Simulation summary

compound & case & method & remark & strongest-binding-site segregation energy, relative to the most stable site in bulk Mo (negative if bound) [eV] \\
\hline
nickel at a Σ19 [1$\bar{1}$0](116) symmetrical tilt grain boundary in body-centered cubic molybdenum & solute concentration per unit boundary area: 1.63 nm⁻² & RPBE & the same calculation in r2SCAN missed its lab check & -1.51 \\